Calculated properties

When CH3(ads) → CH2(ads) + H(ads) on Ir(111) (CH3 precoverage 7.8 nm⁻²) (1.03 nm² cell) is calculated with harmonic transition-state theory on RPBE//rev-vdW-DF2 (remark: the layer rearranges into a higher form than its reference, and a lower one may exist; an adsorbed state may be short-lived), the log10 of the backward rate constant in s⁻¹ (300 °C, per site at unit coverages) is 11.1. We ran harmonic transition-state theory on optB88-vdW//rev-vdW-DF2 on the surface dissociation step Si3H8* + * → SiH3SiHSiH3* + H* on Co/Si-terminated CoSi(100) (remark: the same calculation in rev-vdW-DF2 missed its lab check on barriers; it probably has a faster way to split; no saddle was found on the path) and found that its log10 of the backward rate constant in s⁻¹ (300 °C, per site at unit coverages) is 8.3 and its log10 of the reaction probability per collision from the gas (300 °C) is 0.0. We ran harmonic transition-state theory on RPBE//rev-vdW-DF2 on F atom transfer from adsorbed SiFI2 to the Si-terminated (112) surface of tetragonal WSi2, leaving SiI2* (remark: a pose with a barely broken bond is lower) and found that its log10 of the backward rate constant in s⁻¹ (300 °C, per site at unit coverages) is 1.9. When SiFI3* dissociation into SiI3* and F* on the Si-terminated C49-TiSi2(021) surface (a < c < b) is calculated with harmonic transition-state theory on optB88-vdW//rev-vdW-DF2 (remark: the same calculation in rev-vdW-DF2 missed its lab check on barriers; the surface itself rearranges; an adsorbate has partly split; the path may rise further; only an estimate, as no saddle converged), the log10 of the backward rate constant in s⁻¹ (300 °C, per site at unit coverages) is 4.8.